{"compound": "gaseous Se(OH)(OEt)", "system": "name: ethoxo(hydroxo)selenium", "method": "PBE0-D3(BJ)//ωB97X-D3(BJ)", "remark": "not checked against measurements", "vertical IP [eV]": 8.69, "adiabatic ionization potential [eV]": 8.23, "AEA [eV]": 0.80, "anion vertical electron detachment energy (VEDE) [eV]": 2.62}
{"compound": "bare W(110)", "system": "reaction Et2S2 → C2H5S* + C2H5S* (Et2S2 = diethyl disulfide), 1.13 nm² cell, gas at 10 Pa", "method": "transition-state theory on rev-vdW-DF2//r2SCAN+rVV10", "remark": "this method missed its lab check on sticking probabilities; a lower, reacted state exists; an upper limit; no saddle was found", "log10 of the site-normalized net reaction rate in s⁻¹ at 150 °C, with competing channels neglected": 4.4, "log10 of the site-normalized net reaction rate in s⁻¹ at 250 °C, with competing channels neglected": 4.3, "log10 of the site-normalized net reaction rate in s⁻¹ at 350 °C, with competing channels neglected": 4.3, "log10 of the site-normalized net reaction rate in s⁻¹ at 450 °C, with competing channels neglected": 4.2}
{"compound": "Si(100)-(2×1), with one H on each dimer atom, carrying the product of Mo(CO)6 → Mo(CO)5* + CO", "system": "reaction Mo(CO)5* + H2 → Mo(CO)4(H2)* + CO, surface cell area 1.18 nm²", "method": "HSE06-D3(BJ)//r2SCAN+rVV10", "remark": "not checked against measurements; a lower path may exist; the ligand could probably leave far faster unaided", "E_TS − E_IS, with the adsorbed state as initial state (IS) [eV]": 1.45, "energy of the transition state with respect to the separated reactants [eV]": 1.36}
{"compound": "loss of CO from IrH(CO) to give IrH in the gas phase", "method": "B2GP-PLYP-D3(BJ)//ωB97X-D3(BJ)", "remark": "not checked against measurements; includes a large, rough spin-orbit shift", "D_0 [eV]": 2.68}
{"compound": "amorphous InZnO_x (In/Zn = 2/1)", "system": "In atom (with a share of the trapped electrons; neighbours O at 2.13, 2.17, 2.29 and 2.42 Å; nearest metal Zn at 2.65 Å; 2.53 Å from the defect) at interstitial H (charge -1; as a hydroxyl; nearest metals In at 2.5 Å, Zn at 2.6 Å, In at 2.7 Å, In at 2.9 Å and In at 2.9 Å)", "method": "LAK on r2SCAN geometries", "remark": "such values missed their lab check, which had only other elements; a learned potential made the glass; it may ionize in a larger cell; metals trap two of the electrons, and in HSE06 such forms are almost never as stable as charge +1; includes a lasting rearrangement of the glass", "¹¹⁵In C_Q [MHz]": 310, "EFG asymmetry parameter η": 0.88}
{"compound": "gas-phase silylation Ir(MeCp)(chd) + SiH4 → Ir(SiH3)(chd) + MeCpH", "system": "MeCpH: 1-methylcyclopentadiene, chd: 1,3-cyclohexadiene", "method": "ωB97X-D3(BJ)", "molar activation entropy from infinitely separated reactants along the singlet reaction path at 1 bar and 298 K [J/(mol K)]": -153.7, "ZPVE term in the enthalpy barrier for the singlet channel with respect to infinitely separated reactants [kJ mol⁻¹]": 1.9}
{"compound": "tetragonal (P42/nmc) HfO2 doped with 6.25 at.% Ce (cation basis)", "system": "in-plane lattice fixed to the polar phase's (001) plane at -3% biaxial strain, most stable orientation of this phase, one Hf30Ce2O64 special quasirandom structure", "method": "HSE06 on r2SCAN+rVV10 geometries", "remark": "the same calculation in r2SCAN+rVV10 missed its lab check", "energy relative to the polar orthorhombic Pca2_1 film [meV per formula unit]": 20.1}
{"compound": "GaP (gallium(III) phosphide)", "system": "molybdenum on the gallium site, defect conc. 1E20/cm3, q = +1, 2 unpaired e⁻, excl. free-carrier scattering", "method": "r2SCAN + T-matrix and Boltzmann transport", "remark": "this method missed its lab check on dopants that give free carriers; leaves out scattering by the defect's spin or reorientation", "lattice thermal conductivity κ_L at 300 K in the mass-only approximation for defect scattering [W m-1 K-1]": 81.6}